Computed values

- NiGe2O5 (No. 146), temperature: 300: Boltzmann equation in the hybrid HSE06 (remark: without scattering by spins) direction-averaged lattice thermal conductivity κ_lat at 300 K from the HSE06 phonon BTE 7.81 W/m-K, lowest directional lattice thermal conductivity at 300 K from the Boltzmann transport equation with HSE06 5.02 W/m-K, lattice thermal conductivity anisotropy ratio κ_max/κ_min at 300 K (BTE, HSE06) 1.83
- Hf2Ta2O9 (Amm2), temperature: 300, grain: 20: Boltzmann equation in the hybrid HSE06 direction-averaged lattice thermal conductivity κ_lat at 300 K from the HSE06 phonon BTE 10.73 W/m-K, lowest directional lattice thermal conductivity at 300 K from the Boltzmann transport equation with HSE06 4.75 W/m-K, lattice thermal conductivity anisotropy ratio κ_max/κ_min at 300 K (BTE, HSE06) 3.24, phonon ⟨Γ/ω⟩ at 300 K (HSE06, BTE) 1.80 %, relative coherence contribution to the lattice thermal conductivity at 300 K (BTE, HSE06) 4.00 %, HSE06 mean lattice thermal conductivity κ_lat at 300 K including boundary scattering in 20 nm grains 5.4 W/m-K
- MgGeN2 (No. 26), temperature: 300: Boltzmann equation in the hybrid HSE06 direction-averaged lattice thermal conductivity κ_lat at 300 K from the HSE06 phonon BTE 84.37 W/m-K, phonon thermal conductivity κ_ph at 300 K in the direction of poorest heat conduction, calculated with HSE06 60.3 W/m-K, lattice thermal conductivity anisotropy ratio κ_max/κ_min at 300 K (BTE, HSE06) 1.86, phonon ⟨Γ/ω⟩ at 300 K (HSE06, BTE) 0.40 %, relative coherence contribution to the lattice thermal conductivity at 300 K (BTE, HSE06) 0.14 %
- GaAlSb2 (P-4m2), temperature: 300: Boltzmann equation in the hybrid HSE06 direction-averaged lattice thermal conductivity κ_lat at 300 K from the HSE06 phonon BTE 45.84 W/m-K, lowest directional lattice thermal conductivity at 300 K from the Boltzmann transport equation with HSE06 42.83 W/m-K, lattice thermal conductivity anisotropy ratio κ_max/κ_min at 300 K (BTE, HSE06) 1.11, phonon ⟨Γ/ω⟩ at 300 K (HSE06, BTE) 0.40 %, relative coherence contribution to the lattice thermal conductivity at 300 K (BTE, HSE06) 0.06 %